DFT results

At the DFT-HSE06 level, Ti4Mo3Cu [Pmmm] (remark: doubtful: it includes the strain energy of another functional's geometry) shows a ΔE_f of -0.02 eV/atom. At the mBEEF level, monoclinic Mg2GaAl2 [P2/m, monoclinic] shows an atomic volume of 18.3 Å³/atom. At the DFT-r2SCAN level, trigonal Pb2GeSn [P3m1, trigonal] (-1.6% (0001) biaxial strain) shows a theoretical bandgap of 0.00 eV. At the PET-OMat-S (machine-learned potential) level, tetragonal Ir2PtNi [I-4m2, tetragonal] (+1.5% (001) biaxial strain) shows a strain energy E_s of 7.512 meV atom⁻¹ and a ⟨σ_∥⟩ (tension positive) of 5.660 GPa. According to EAM (force field), TiTaWMo [Pm] has an atomic volume of 16.8 Å³/atom. According to DFT-PBEsol, AgCuIn2Te4 [I-42m] (-2% biaxial strain in the (001) plane) has a minimum optical phonon frequency ω_min at the Γ point (imaginary modes negative) of 35.25 cm⁻¹. At the r²SCAN+SOC level, B2 LuZn shows a theoretical bandgap of 0.00 eV. According to r²SCAN+D3(BJ), tetragonal In2GaAl2Sb5 [I-4m2, tetragonal] has a theoretical minimum direct band gap of 0.771 eV.